Computed values

At the ωB97M-V/SMD//B3LYP-D4 level, aqueous-phase scission of the aluminum–oxygen bond in AlF2(H2O)-OAl(OH)2(H2O) (a molecular model for Al2O3) by HF (microsolvated by 3 extra waters, 1 mol/L etchant, metal binds the entering ligand first) (remark: this method missed its lab check; the metal has fewer neighbors than in many solids, so may react far more easily than its film; the metal may hold too few waters; ωB97M-V's barriers on metals are below measured ones; forms with a further bridge, which can be much lower, were left out) shows an effective activation Gibbs energy at 25 °C (maximum rise above the lowest preceding minimum, reactants included) of 38.3 kJ mol⁻¹ and a log10 k (Eyring, per bond, k in s⁻¹, 25 °C, 1 M etchant) of 6.1.
At the DLPNO-CCSD(T)/CBS//B3LYP-D4 plus ωB97M-V/SMD solvation level, the Si(SiH3)3-H + H2O2 reaction (aqueous Si-H oxidation, cluster model of Si) (stepwise oxidation mechanism, 2 additional explicit waters, etchant concentration 1 mol/L) (remark: this method missed its lab check) shows an effective activation Gibbs energy at 25 °C (maximum rise above the lowest preceding minimum, reactants included) of 144.5 kJ mol⁻¹ and a log10 k (Eyring, per bond, k in s⁻¹, 25 °C, 1 M etchant) of -12.5.
According to ωB97M-V/SMD//B3LYP-D4, HF-mediated Si–N bond cleavage in the Si(NH2)3-NH2 cluster model of SiN_x in water (4 additional explicit H₂O, etchant at 1 mol L⁻¹, associative reaction path) (remark: this method missed its lab check; ωB97M-V's Si-N barriers are far below those from measured etch rates) has an effective activation Gibbs energy at 25 °C (maximum rise above the lowest preceding minimum, reactants included) of 18.0 kJ mol⁻¹ and a log10 k (Eyring, per bond, k in s⁻¹, 25 °C, 1 M etchant) of 9.6.
At the ωB97M-V/SMD//B3LYP-D4 level, hydrolysis of the Ta–O bond in the Ta2O5 cluster model TaO(OH)2-OTaO(OH)2 by H2O in aqueous solution (3 extra explicit H2O, pure water, hydrolysis reaction) (remark: this method missed its lab check; the metal has fewer neighbors than in many solids, so may react far more easily than its film; the metal may hold too few waters; ωB97M-V's barriers on metals are below measured ones; forms with a further bridge, which can be much lower, were left out) shows an effective activation Gibbs energy at 25 °C (maximum rise above the lowest preceding minimum, reactants included) of 56.1 kJ mol⁻¹ and a common logarithm of the transition-state theory (TST) rate per bond per second in pure water at 25 °C of 3.0.
According to PBE0-D3(BJ)/SMD//B3LYP-D4, scission of the Ge–O linkage in Ge(GeH3)2(OH)–OGeH3 (cluster representing the native oxide on Ge) by HF in water (3 additional explicit H₂O, etchant at 1 mol L⁻¹, associative reaction path) (remark: this method missed its lab check) has an effective activation Gibbs energy at 25 °C (maximum rise above the lowest preceding minimum, reactants included) of 53.1 kJ mol⁻¹ and a log10 k (Eyring, per bond, k in s⁻¹, 25 °C, 1 M etchant) of 3.5.
At the ωB97M-V/SMD//B3LYP-D4 level, the aqueous oxidation of the In-P bond of In(OH)2(H2O)-PH2 (a cluster model of InP) by H2O2 (1 further explicit water, etchant at 1 mol/L, multistep oxidation) (remark: this method missed its lab check; probably too high, as this functional overestimates saddles with a long O-O bond; the metal has fewer neighbors than in many solids, so may react far more easily than its film; the metal may hold too few waters; ωB97M-V's barriers on metals are below measured ones) shows an effective activation Gibbs energy at 25 °C (maximum rise above the lowest preceding minimum, reactants included) of 122.1 kJ mol⁻¹ and a log10 k (Eyring, per bond, k in s⁻¹, 25 °C, 1 M etchant) of -8.6.
At the ωB97M-V/SMD//B3LYP-D4 level, the aqueous cleavage of the Si-Ge bond of SiH2F-GeH3 (a cluster model of SiGe) by F⁻ (3 further explicit waters, etchant at 1 mol/L, associative path) (remark: this method missed its lab check; ωB97M-V's barriers for Ge and SiGe are far above those from measured etch rates) shows an effective activation Gibbs energy at 25 °C (maximum rise above the lowest preceding minimum, reactants included) of 34.2 kJ mol⁻¹, a log10 k (Eyring, per bond, k in s⁻¹, 25 °C, 1 M etchant) of 6.8 and a log_10 of the per-bond second-order Eyring rate constant (M⁻¹ s⁻¹) at 25 °C in the dilute limit of 7.1.
According to ωB97M-V/C-PCM//B3LYP-D4, aqueous-phase scission of the zirconium–oxygen bond in Zr(OH)3-OZr(OH)3 (a molecular model for ZrO2) by HF (+6 explicit H₂O, c(etchant) = 1 mol/L, metal first coordinates the entering group, alternative to the most favorable path found) (remark: this method missed its lab check; the vibrations don't confirm a saddle; the metal has fewer neighbors than in many solids, so may react far more easily than its film; the metal may hold too few waters; ωB97M-V's barriers on metals are below measured ones; forms with a further bridge, which can be much lower, were left out) has an effective activation Gibbs energy at 25 °C (maximum rise above the lowest preceding minimum, reactants included) of 66.6 kJ mol⁻¹.
According to LC-ωPBE-D3(BJ)/SMD//B3LYP-D4, aqueous Si–N bond cleavage in Si(NH2)F2-NHSiH3 (Si3N4 cluster model) by H2O with the assistance of NH3 (3 additional explicit H₂O, etchant at 1 mol L⁻¹, associative reaction path) (remark: this method missed its lab check; ωB97M-V's Si-N barriers are far below those from measured etch rates) has an effective activation Gibbs energy at 25 °C (maximum rise above the lowest preceding minimum, reactants included) of 43.2 kJ mol⁻¹ and a log10 k (Eyring, per bond, k in s⁻¹, 25 °C, 1 M etchant) of 5.2.
At the LC-ωPBE-D3(BJ)/SMD//B3LYP-D4 level, the aqueous cleavage of the Si-N bond of Si(NHSiH3)F2-NHSiH3 (a cluster model of silicon nitride) by HF2⁻ with NH4⁺ (3 further explicit waters, etchant at 1 mol/L, its parts already together, an alternative to the lowest path found, associative path) (remark: this method missed its lab check; ωB97M-V's Si-N barriers are far below those from measured etch rates) shows an effective activation Gibbs energy at 25 °C (maximum rise above the lowest preceding minimum, reactants included) of 37.8 kJ mol⁻¹.
According to ωB97M-V/SMD//B3LYP-D4, aqueous Sn-O scission with the HF/H3O⁺ pair as the etchant (Sn(OH)F2-OSn(OH)3 cluster for SnO2) (pathway with the new ligand coordinating to the metal first, 3 additional explicit waters, preformed etchant complex at 1 mol/L) (remark: this method missed its lab check; the metal has fewer neighbors than in many solids, so may react far more easily than its film; the metal may hold too few waters; ωB97M-V's barriers on metals are below measured ones; forms with a further bridge, which can be much lower, were left out) has an effective activation Gibbs energy at 25 °C (maximum rise above the lowest preceding minimum, reactants included) of 66.5 kJ mol⁻¹ and a log₁₀(k_TST/s⁻¹) per bond (25 °C, [preassociated etchant] = 1 M) of 1.1.
According to ωB97M-V/SMD//B3LYP-D4, H3O⁺-mediated Zn–Se bond hydrolysis in Zn(OH)(H2O)2–SeH (ZnSe cluster model) in aqueous solution (hydrolysis in 1 M etchant with 3 extra explicit solvent waters) (remark: this method missed its lab check; the metal has fewer neighbors than in many solids, so may react far more easily than its film; the metal may hold too few waters; ωB97M-V's barriers on metals are below measured ones) has an effective activation Gibbs energy at 25 °C (maximum rise above the lowest preceding minimum, reactants included) of 46.3 kJ mol⁻¹ and a log10 k (Eyring, per bond, k in s⁻¹, 25 °C, 1 M etchant) of 4.7.
According to DLPNO-CCSD(T)/CBS//B3LYP-D4 plus ωB97M-V/SMD solvation, the aqueous cleavage of the Si-As bond of SiH2(OH)-AsH2 (a cluster model of arsenic-doped silicon) by acid hydrolysis with H3O⁺ (3 additional explicit H₂O, etchant at 1 mol L⁻¹, associative reaction path) (remark: this method missed its lab check; probably too high, as the hydronium must stay beside the bond) has an effective activation Gibbs energy at 25 °C (maximum rise above the lowest preceding minimum, reactants included) of 93.3 kJ mol⁻¹ and a log10 k (Eyring, per bond, k in s⁻¹, 25 °C, 1 M etchant) of -3.5.
At the r2SCAN-D4/SMD//B3LYP-D4 level, the aqueous cleavage of the Ga-O bond of Ga(OH)2(H2O)-OIn(OH)2(H2O) (a cluster model of an oxide of In, Ga, Zn or Sn, such as IGZO or ITO) by HF with H3O⁺ (pathway with the new ligand coordinating to the metal first, 3 additional explicit waters, preformed etchant complex at 1 mol/L) (remark: this method missed its lab check; the metal has fewer neighbors than in many solids, so may react far more easily than its film; the metal may hold too few waters; ωB97M-V's barriers on metals are below measured ones; forms with a further bridge, which can be much lower, were left out) shows an effective activation Gibbs energy at 25 °C (maximum rise above the lowest preceding minimum, reactants included) of 30.9 kJ mol⁻¹ and a log₁₀(k_TST/s⁻¹) per bond (25 °C, [preassociated etchant] = 1 M) of 7.4.
According to LC-ωPBE-D3(BJ)/SMD//B3LYP-D4, the aqueous cleavage of the Hf-O bond of Hf(OH)3-OHf(OH)3 (a cluster model of HfO2) by HF (1 further explicit water, etchant at 1 mol/L, a path on which the metal first binds the new group) (remark: this method missed its lab check; the metal has fewer neighbors than in many solids, so may react far more easily than its film; the metal may hold too few waters; ωB97M-V's barriers on metals are below measured ones; forms with a further bridge, which can be much lower, were left out) has an effective activation Gibbs energy at 25 °C (maximum rise above the lowest preceding minimum, reactants included) of 66.7 kJ mol⁻¹ and a log10 k (Eyring, per bond, k in s⁻¹, 25 °C, 1 M etchant) of 1.1.
At the PBE0-D3(BJ)/SMD//B3LYP-D4 level, the aqueous cleavage of the Al-P bond of Al(OH)2(H2O)-PH2 (a cluster model of AlP) by HCl (3 further explicit waters, etchant at 1 mol/L, its parts already together, an alternative to the lowest path found, a path on which the metal first binds the new group) (remark: this method missed its lab check; the metal has fewer neighbors than in many solids, so may react far more easily than its film; the metal may hold too few waters; ωB97M-V's barriers on metals are below measured ones) shows an effective activation Gibbs energy at 25 °C (maximum rise above the lowest preceding minimum, reactants included) of 39.0 kJ mol⁻¹.
According to r2SCAN-D4/SMD//B3LYP-D4, the corner-site SiH-Si bond of a Si10 cluster model of H-terminated Si(111), oxidized in water by ClO⁻ (stepwise oxidation mechanism, 3 additional explicit waters, etchant concentration 1 mol/L) (remark: this method missed its lab check; only the oxidant's O transfer was searched, and its Cl transfer may be much faster) has an effective activation Gibbs energy at 25 °C (maximum rise above the lowest preceding minimum, reactants included) of 43.1 kJ mol⁻¹ and a log10 k (Eyring, per bond, k in s⁻¹, 25 °C, 1 M etchant) of 5.2.
According to r2SCAN-D4/SMD//B3LYP-D4, aqueous-phase scission of the indium–arsenic bond in In(OH)2(H2O)-AsH2 (a molecular model for InAs) by HF (no further explicit waters, etchant at 1 mol/L, a second alternative to the lowest path found, a path on which the metal first binds the new group) (remark: this method missed its lab check; the metal has fewer neighbors than in many solids, so may react far more easily than its film; the metal may hold too few waters; ωB97M-V's barriers on metals are below measured ones) has an effective activation Gibbs energy at 25 °C (maximum rise above the lowest preceding minimum, reactants included) of 120.5 kJ mol⁻¹.
At the r2SCAN-D4/SMD//B3LYP-D4 level, the aqueous cleavage of the Si-Sb bond of SiF3-SbH2 (a cluster model of antimony-doped silicon) by F⁻ (3 additional explicit H₂O, etchant at 1 mol L⁻¹, alternative pathway (associative) rather than the lowest found) (remark: this method missed its lab check; rough, as a constrained structure stands in for a saddle) shows an effective activation Gibbs energy at 25 °C (maximum rise above the lowest preceding minimum, reactants included) of 32.1 kJ mol⁻¹.
At the LC-ωPBE-D3(BJ)/SMD//B3LYP-D4 level, the aqueous cleavage of the Si-Si bond of SiHF2-SiH3 (a cluster model of silicon) by HF2⁻ with NH4⁺ (3 further explicit waters, etchant at 1 mol/L, its parts already together, associative path) (remark: this method missed its lab check) shows an effective activation Gibbs energy at 25 °C (maximum rise above the lowest preceding minimum, reactants included) of 81.1 kJ mol⁻¹ and a log₁₀(k_TST/s⁻¹) per bond (25 °C, [preassociated etchant] = 1 M) of -1.4.
According to LC-ωPBE-D3(BJ)/SMD//B3LYP-D4, Hf–N bond breaking by acid (H3O⁺) hydrolysis at an oxidized hafnium nitride surface in water (cluster model: HfF3-NH2) (hydrolysis in 1 M etchant with 3 extra explicit solvent waters) (remark: this method missed its lab check; the metal has fewer neighbors than in many solids, so may react far more easily than its film; the metal may hold too few waters; ωB97M-V's barriers on metals are below measured ones) has an effective activation Gibbs energy at 25 °C (maximum rise above the lowest preceding minimum, reactants included) of 48.3 kJ mol⁻¹ and a log10 k (Eyring, per bond, k in s⁻¹, 25 °C, 1 M etchant) of 4.3.
At the ωB97M-V/SMD//B3LYP-D4 level, HF-mediated Si–N bond cleavage in the Si(OH)3-NHSiH3 cluster model of SiN_x in water (without additional explicit water molecules, etchant 1 mol L⁻¹, associative route) (remark: this method missed its lab check; ωB97M-V's Si-N barriers are far below those from measured etch rates) shows an effective activation Gibbs energy at 25 °C (maximum rise above the lowest preceding minimum, reactants included) of 50.2 kJ mol⁻¹, a log10 k (Eyring, per bond, k in s⁻¹, 25 °C, 1 M etchant) of 4.0 and a log_10 of the per-bond second-order Eyring rate constant (M⁻¹ s⁻¹) at 25 °C in the dilute limit of 4.0.
According to ωB97M-V/SMD//B3LYP-D4, the aqueous reaction of OH⁻ and N(CH3)4⁺ with Si(NH2)F2-NHSiH3 (a model cluster for Si3N4) that breaks the Si–N bond (1 M pre-complexed etchant, +3 explicit H2O, associative route) (remark: this method missed its lab check; ωB97M-V's Si-N barriers are far below those from measured etch rates) has an effective activation Gibbs energy at 25 °C (maximum rise above the lowest preceding minimum, reactants included) of 61.1 kJ mol⁻¹ and a log₁₀(k_TST/s⁻¹) per bond (25 °C, [preassociated etchant] = 1 M) of 2.1.
According to ωB97M-V/SMD//B3LYP-D4, Si-C bond breaking by F⁻ in the water-solvated Si(OH)3-CH3 cluster model of a low-dielectric-constant organosilicate (without additional explicit water molecules, etchant 1 mol L⁻¹, associative route) (remark: this method missed its lab check; B3LYP-D4 and ωB97M-V disagree, so the saddle may be misplaced; with so few waters the barrier may be far off) has an effective activation Gibbs energy at 25 °C (maximum rise above the lowest preceding minimum, reactants included) of 112.8 kJ mol⁻¹, a log10 k (Eyring, per bond, k in s⁻¹, 25 °C, 1 M etchant) of -7.0 and a log_10 of the per-bond second-order Eyring rate constant (M⁻¹ s⁻¹) at 25 °C in the dilute limit of -1.2.
At the ωB97M-V/C-PCM//B3LYP-D4 level, Si-O bond breaking by H3PO4 in aqueous solution at the Si(OH)-O corner of a Si4O6 cage otherwise decorated with H, modelling SiO2 (3 additional explicit H₂O, etchant at 1 mol L⁻¹, associative reaction path) (remark: this method missed its lab check) shows an effective activation Gibbs energy at 25 °C (maximum rise above the lowest preceding minimum, reactants included) of 60.0 kJ mol⁻¹ and a log10 k (Eyring, per bond, k in s⁻¹, 25 °C, 1 M etchant) of 2.3.
According to LC-ωPBE-D3(BJ)/SMD//B3LYP-D4, the aqueous cleavage of the Si-O bond of Si(OH)2-O in the ring Si(OH)2O(SiH2O) (a cluster model of strained SiO2) by H3PO4 with H3O⁺ (3 further explicit waters, etchant at 1 mol/L, its parts already together, associative path) (remark: this method missed its lab check) has an effective activation Gibbs energy at 25 °C (maximum rise above the lowest preceding minimum, reactants included) of 34.3 kJ mol⁻¹ and a log₁₀(k_TST/s⁻¹) per bond (25 °C, [preassociated etchant] = 1 M) of 6.8.
According to r2SCAN-D4/SMD//B3LYP-D4, aqueous Si-O scission with OH⁻ as the etching species (SiF3-OSi(OH)3 cluster for SiO2) (4 additional explicit H₂O, etchant at 1 mol L⁻¹, associative reaction path) (remark: this method missed its lab check) has an effective activation Gibbs energy at 25 °C (maximum rise above the lowest preceding minimum, reactants included) of 57.0 kJ mol⁻¹ and a log10 k (Eyring, per bond, k in s⁻¹, 25 °C, 1 M etchant) of 2.8.
At the ωB97M-V/SMD//B3LYP-D4 level, aqueous-phase scission of the silicon–oxygen bond in Si(OH)2F-OSi(OH)3 (a molecular model for SiO2) by H3PO4 (without additional explicit water molecules, etchant 1 mol L⁻¹, associative route) (remark: this method missed its lab check) shows an effective activation Gibbs energy at 25 °C (maximum rise above the lowest preceding minimum, reactants included) of 61.0 kJ mol⁻¹, a log10 k (Eyring, per bond, k in s⁻¹, 25 °C, 1 M etchant) of 2.1 and a log_10 of the per-bond second-order Eyring rate constant (M⁻¹ s⁻¹) at 25 °C in the dilute limit of 2.1.
According to PBE0-D3(BJ)/SMD//B3LYP-D4, OH⁻-induced Si–C bond scission in Si(OH)3–CH3 (low-k OSG cluster model) in aqueous solution (+1 explicit H2O, [etchant] = 1 M, associative route) (remark: this method missed its lab check; B3LYP-D4 and ωB97M-V disagree, so the saddle may be misplaced; with so few waters the barrier may be far off) has an effective activation Gibbs energy at 25 °C (maximum rise above the lowest preceding minimum, reactants included) of 117.5 kJ mol⁻¹ and a log10 k (Eyring, per bond, k in s⁻¹, 25 °C, 1 M etchant) of -7.8.
According to r2SCAN-D4/SMD//B3LYP-D4, aqueous H2O2/NH3 oxidation of the edge SiH2-Si bond on an H-terminated Si10 cage representing Si(100) (stepwise oxidation by 1 molar preassociated etchant with 3 added explicit waters) (remark: this method missed its lab check) has an effective activation Gibbs energy at 25 °C (maximum rise above the lowest preceding minimum, reactants included) of 53.9 kJ mol⁻¹ and a log₁₀(k_TST/s⁻¹) per bond (25 °C, [preassociated etchant] = 1 M) of 3.4.
According to PBE0-D3(BJ)/SMD//B3LYP-D4, aqueous-phase scission of the silicon–oxygen bond in SiF3-OSiH3 (a molecular model for SiO2) by HF (4 additional explicit H₂O, etchant at 1 mol L⁻¹, associative reaction path) (remark: this method missed its lab check) has an effective activation Gibbs energy at 25 °C (maximum rise above the lowest preceding minimum, reactants included) of 28.4 kJ mol⁻¹ and a log10 k (Eyring, per bond, k in s⁻¹, 25 °C, 1 M etchant) of 7.8.
According to r2SCAN-D4/SMD//B3LYP-D4, aqueous Al-O scission with the HF/H3O⁺ pair as the etchant (Al(OH)F(H2O)-OAl(OH)2(H2O) cluster for Al2O3) (pathway with the new ligand coordinating to the metal first, 3 additional explicit waters, preformed etchant complex at 1 mol/L) (remark: this method missed its lab check; the metal has fewer neighbors than in many solids, so may react far more easily than its film; the metal may hold too few waters; ωB97M-V's barriers on metals are below measured ones; forms with a further bridge, which can be much lower, were left out) has an effective activation Gibbs energy at 25 °C (maximum rise above the lowest preceding minimum, reactants included) of 36.1 kJ mol⁻¹ and a log₁₀(k_TST/s⁻¹) per bond (25 °C, [preassociated etchant] = 1 M) of 6.5.